Calculated properties

Calculations on Cr2Ni9Al (P4/mmm) with DFT (r2SCAN) yield a unscreened plasma energy of free electrons of 3.08 eV, a least unscreened plasma energy over polarisations of 2.43 eV, a lowest plasmon of 12.14 eV, a plasmonic quality −ε1/ε2 at 633 nm of 0.37, a sunlight absorbed by an opaque piece of 33 % and a daylight through a 10 nm film of 14 %.
Calculations on Ba3Pt2Au (Cmmm) with DFT (r2SCAN) yield an electrons per atom (filled shells, Ba 5p) of 6.0, a band centre from the Fermi level (filled shells, Ba 5p) of -13.99 eV, an electrons per atom (filled shells, Pt 5d) of 9.5, a band centre from the Fermi level (filled shells, Pt 5d) of -2.52 eV, an electrons per atom (filled shells, Au 5d) of 9.8 and a band centre from the Fermi level (filled shells, Au 5d) of -4.70 eV.
Calculations on BaAuGa2 (R-3m) with DFT (r2SCAN) yield a wavelength (dip in reflectance) of 480 nm and a reflectance (dip in reflectance) of 36 %.
Calculations on RbIn2NpI6 (R3) with r²SCAN+U yield a mean Bader charge (Rb) of 0.85 e, a mean Bader charge (In) of 0.66 e, a mean Bader charge (Np) of 1.85 e and a mean Bader charge (I) of -0.67 e.
Calculations on IrBi4 (I41/a) with r²SCAN+rVV10 yield a width of hyperbolic range of 0.00 eV and a mean interband ε2 from 800 to 2500 nm of 52.
With DFT (r2SCAN), we obtain for RuAs3O9 (P-1) an energy of formation of -1.15 eV per atom.
With DFT (r2SCAN), we obtain for SrCu7O12 (Im-3) an elastic constant (C11) of 301 GPa, an elastic constant (C12) of 139 GPa and an elastic constant (C44) of 75.9 GPa.
With DFT (r2SCAN), we obtain for 119Sn Mössbauer spectroscopy of LaMgCuSn2 (I-4m2) an isomer shift against CaSnO3 or SnO2 (Sn) of 1.82 mm/s, a quadrupole splitting (Sn) of -1.32 mm/s, a field gradient Vzz (Sn) of 15.1 ×10²¹ V/m² and a field gradient's asymmetry (Sn) of 0.59.
Calculations on Ca2Ag7In12 (P-6) with DFT (r2SCAN) yield a calculated band gap of 0.00 eV.
With DFT (r2SCAN), we obtain for Ba4PdAu3 (Pmm2) an energy of formation of -0.74 eV per atom.
Calculations on Ni9InAl2 (P4/mmm) with DFT (r2SCAN) yield an elastic constant (C11) of 260 GPa, an elastic constant (C12) of 158 GPa, an elastic constant (C13) of 158 GPa, an elastic constant (C33) of 255 GPa, an elastic constant (C44) of 131 GPa and an elastic constant (C66) of 136 GPa.
With r²SCAN+U+rVV10, we obtain for TlCuMn2Cl8 (P-3) a field gradient Vzz (Mn) of -1.28 ×10²¹ V/m², a field gradient's asymmetry (Mn) of 0.00, a quadrupole coupling size (Mn) of 10.2 MHz and a highest NQR line (Mn) of 3.06 MHz.
With DFT (r2SCAN), we obtain for Sc6RhAg5 (Cmmm) a reflectance (450 nm) of 34 %, a reflectance (550 nm) of 33 %, a reflectance (633 nm) of 49 % and a reflectance (650 nm) of 51 %.
Calculations on Zr4PdAg (P4/mmm) with DFT (r2SCAN) yield a width of hyperbolic range of 0.00 eV and a mean interband ε2 from 800 to 2500 nm of 40.
With DFT (r2SCAN), we obtain for SrNdCuS3 (Pnma) an electron mass (along b) of 0.37 m_e, an electron mass (along a) of 1.0 m_e and an electron mass (along c) of 1.1 m_e.
Calculations on Ba3Fe2Sn7 (Cmmm) with DFT (r2SCAN) yield a mean Bader basin volume (Ba) of 27.3 Å³, a mean Bader basin volume (Fe) of 18.0 Å³ and a mean Bader basin volume (Sn) of 32.7 Å³.
With DFT (r2SCAN), we obtain for Ba2SrIn2 (C2/m) an interband ε2 (3 eV) of 9.1 and an interband ε2 (5 eV) of 3.4.
Calculations on MgFeO3 (Pnma) with r²SCAN+U yield an electrons per atom (filled shells, Fe 3d) of 5.6, a band centre from the Fermi level (filled shells, Fe 3d) of -6.26 eV, an electrons per atom (filled shells, O 2p) of 5.1 and a band centre from the Fermi level (filled shells, O 2p) of -3.19 eV.
With DFT (r2SCAN), we obtain for CaTaIr (P4/nmm) an interband ε2 (3 eV) of 6.1 and an interband ε2 (5 eV) of 9.2.
With DFT (r2SCAN), we obtain for Gd4N2Se2S (C2/m) an electrons per atom (filled shells, Se 4p) of 4.7, a band centre from the valence band top (filled shells, Se 4p) of -1.80 eV, an electrons per atom (filled shells, S 3p) of 4.7 and a band centre from the valence band top (filled shells, S 3p) of -2.86 eV.
With DFT (r2SCAN), we obtain for Sc2MgRh3 (P4/mmm) a mean Bader basin volume (Sc) of 9.9 Å³, a mean Bader basin volume (Mg) of 5.4 Å³ and a mean Bader basin volume (Rh) of 23.5 Å³.
With r²SCAN+rVV10, we obtain for C2H20CdN6O12S2 (P-1) an electron mass (at 12° from the normal to the ac plane) of 0.60 m_e, an electron mass (at 16° from a) of 0.66 m_e and an electron mass (at 16° from the normal to the ab plane) of 1.1 m_e.
With DFT (r2SCAN), we obtain for TlNi2S3 (P-3m1) a band centre from the valence band top (filled shells, S 3p) of -3.65 eV.
Calculations on CaMg5 (P6/mmm) with DFT (r2SCAN) yield an interband ε2 (3 eV) of 4.4 and an interband ε2 (5 eV) of 1.4.
With r²SCAN shifted to the HSE06 gap, we obtain for MgV2Rh3Sb3 (Cc) a calculated onset above band gap of 0.24 eV, an onset of direct absorption at 10 per μm of 1.72 eV, a direct absorption at 589 nm of 40 per μm and an efficiency of an ideal solar cell 0.5 μm thick by direct absorption of 26.8 %.
With DFT (r2SCAN), we obtain for Ra2ScNbO6 (Fm-3m) a nearest neighbours (Nb–O) of 2.02 Å, a nearest neighbours (Sc–O) of 2.15 Å and a nearest neighbours (Ra–O) of 2.95 Å.
With DFT (r2SCAN), we obtain for Cu2CdGeSe2S2 (C2) an electrons per atom (filled shells, Ge 4p) of 2.2, an electrons per atom (filled shells, Se 4p) of 4.8, a band centre from the valence band top (filled shells, Se 4p) of -3.58 eV, an electrons per atom (filled shells, S 3p) of 4.8 and a band centre from the valence band top (filled shells, S 3p) of -4.17 eV.
With DFT (r2SCAN), we obtain for SrPdPtGa5 (Imm2) a states at the Fermi level of 0.26 per eV per atom.
With DFT (r2SCAN), we obtain for Mg8PdAu2 (C2/m) a plasma frequency of 6.07 eV, a rms Fermi velocity of 9.24 ×10⁵ m/s, a resistivity times mean free path of 13.0 ×10⁻¹⁶ Ω m², a lowest plasma frequency of 5.32 eV, a highest plasma frequency of 6.44 eV and a resistivity times mean free path along best axis of 11.5 ×10⁻¹⁶ Ω m².
With DFT (r2SCAN), we obtain for KSc2F7 (Cmmm) an electrons per atom (filled shells, K 3p) of 6.0, a band centre from the valence band top (filled shells, K 3p) of -9.30 eV, an electrons per atom (filled shells, Sc 3d) of 1.0, a band centre from the valence band top (filled shells, Sc 3d) of -2.37 eV, an electrons per atom (filled shells, F 2p) of 5.6 and a band centre from the valence band top (filled shells, F 2p) of -1.60 eV.
Calculations on ScPt3Ga2 (P63/mmc) with DFT (r2SCAN) yield a bulk modulus of 172 GPa.
With r²SCAN+rVV10, we obtain for Ag2ZnSnTe4 (I-42m) a volume of 31.6 Å³ per atom.